First-principles data

Within DD-PBE0 on HSE06 geometries, Mg on Hf's site next to a vacancy of O in HfO2 [Pca21] (charge +1, spin 1/2, on the O site with 3 Hf at a mean 2.10 Å, about C1 symmetry) (remark: this charge is never the stable one; the electron may be partly the host's own) is found to have a total hafnium spin population of -0.03 electrons, a total magnesium spin population of 0.00 electrons and a total oxygen spin population of 1.03 electrons.

the bcc W Σ19 (116)[1-10] symmetric tilt grain boundary containing Si (most favorable interstitial site, 1 solute per 0.62 nm² of boundary) was studied in r²SCAN (remark: this method missed its lab check), where its impurity segregation energy with respect to the substitutional position in bulk W (negative = attractive) equals -1.80 eV.

amorphous indium gallium oxide (In:Ga = 1:2 in atomic ratio) with interstitial oxygen (where the defect of charge 0 is a peroxide species, first O coordinated to Ga at 1.95 Å and In at 2.18 Å, second to In at 2.14 and 2.15 Å) was studied in DD-PBE0 (remark: a learned potential made the glass; not checked against measurements, and a related check on crystals missed; a single hole may be bound too weakly; one site in one model; includes a lasting rearrangement of the glass), where its effective correlation energy U_eff equals -1.51 eV.

Within r²SCAN, the Li(Zn) defect in zinc-blende ZnS [F-43m, no. 216] is found to have a Bader charge of the Li atom in charge state -1 of 0.87 e.

Within LAK on r2SCAN geometries, an O atom (bonded to 1 In, 1 Ga and 1 Zn; 3.19 Å from the defect) at an O vacancy (charge 0; the missing O was bonded to 4 In; nearest metals In at 1.7 Å, In at 2.1 Å, In at 2.1 Å, In at 2.3 Å and Ga at 3.3 Å) in amorphous InGaZnO_x (In/Ga/Zn molar ratio 3/2/1) (remark: such values missed their lab check; a learned potential made the glass) is found to have a NQCC C_Q for ¹⁷O of 3.84 MHz.

A C atom (in C5H4N; bonded to H, N and C) of reacted pyridine (split into C5H4N (on O and Pt) and H (on Pt)) on O-covered Pt(111) (0.25 ML, fcc sites, 2×2) (adsorption density 0.94 nm⁻²) was studied in r2SCAN+rVV10 (remark: other products may be lower), where its d(C–H) equals 1.08 Å, its d(C–N) equals 1.36 Å, its bond length d(C-C) equals 1.37 Å and its height relative to the topmost heavy atom of the surface before adsorption equals 1.8 Å.

An In atom (with a share of the trapped electrons; neighbours O at 2.17, 2.25, 2.26 and 2.42 Å; nearest metal Zn at 2.65 Å; 3.68 Å from the defect) at an O vacancy holding one H (charge -1; as H on metal; the missing O was bonded to 3 In and 1 Zn; nearest metals In at 2.0 Å, In at 2.1 Å, Zn at 2.4 Å, Zn at 3.2 Å and Zn at 3.2 Å) in amorphous InGaZnO_x (In/Ga/Zn molar ratio 2/1/3) was studied in r²SCAN (remark: not checked against measurements; a learned potential made the glass; it may ionize in a larger cell; metals trap two of the electrons, and in HSE06 such forms are almost never as stable as charge +1; includes a lasting rearrangement of the glass; without the cell's charged background, about 0.2 eV higher per unit of positive charge; with the core hole its sign may differ), where its initial-state chemical shift of the In 1s binding energy from its mean in the defect-free film equals 0.08 eV and its initial-state In 1s core-level binding energy shift relative to the same atom in the defect-free structure equals -0.02 eV.

Interstitial C paired with Ta substituting for Mo in cubic molybdenum (Mo) [Im-3m, no. 229] (108-atom host supercell) was studied in RPBE on rescaled r2SCAN geometries (remark: not checked against measurements; only an order of magnitude, with no vibrational entropy), where its equilibrium log₁₀[c_pair/(c_1 c_2)] in dilute solution at 100 °C (c_1 and c_2 for unpaired atoms, all concentrations per host atom) equals 2.6 and its equilibrium log₁₀[c_pair/(c_1 c_2)] in dilute solution at 400 °C (c_1 and c_2 for unpaired atoms, all concentrations per host atom) equals 1.8.

An F atom (in F3S, which has no bond to the surface; bonded to S; F-S 1.53 Å) of reacted SF6 (split into F3S (with no bond to the surface) and 3 × F (on Ga)) on bare (110) face of GaAs (adsorption density 0.74 nm⁻²) was studied in HSE06 ΔSCF on r2SCAN+rVV10 geometries (remark: its lab check passed, but had no case like this; other products may be lower; less sure, as electrons probably drifted into a level that the hole pulls down; a charge-transfer final state, so the main line may lie higher), where its binding energy E_b of the fluorine 1s level with respect to the vacuum level of the surface without adsorbates (calibrated to one measured line) equals 693.62 eV.

gaseous ZnMe(NHMe) (name: methyl(methylamido)zinc) was studied in binary-encounter-Bethe (BEB) theory on G0W0 levels//ωB97X-D3(BJ) (remark: not checked against measurements), where its electron-impact TICS at 10 eV equals 0.284 Å², its electron-impact TICS at 12 eV equals 0.799 Å², its electron-impact TICS at 15 eV equals 1.95 Å², its electron-impact TICS at 20 eV equals 4.41 Å², its electron-impact TICS at 30 eV equals 8.01 Å² and its electron-impact TICS at 50 eV equals 11.1 Å².

V_O near the SiO₂/Si₀.₅Ge₀.₅(001) interface, Si₀.₅Ge₀.₅ strained to Si (0.9 Å into the Si0.5Ge0.5 from interface 1, total charge 0, reaction: Si-Si + H2O → Si-OH + H-Si) was studied in RPBE (remark: one path at one site in one model; the bonds that change differ from those named; not checked against measurements), where its relative energy of the transition state (zero: separated neutral site and H₂O gas molecule) equals 1.02 eV and its E_FS − E(site⁰) − E(H₂O, gas) equals -0.28 eV.

An O atom (bonded to 1 In, 1 Ga and 1 Zn; 2.85 Å from the defect) at an O vacancy holding two H (charge +2; as one H on metal and a hydroxyl; the missing O was bonded to 2 In, 1 Ga and 1 Zn; nearest metals Zn at 2.0 Å, In at 2.2 Å, In at 2.3 Å, Ga at 2.5 Å and In at 3.4 Å) in amorphous InGaZnO_x (In/Ga/Zn molar ratio 1/2/1) was studied in r²SCAN (remark: such values missed their lab check; a learned potential made the glass), where its NQCC C_Q for ¹⁷O equals 5.46 MHz and its asymmetry parameter of the nuclear quadrupole interaction equals 0.25.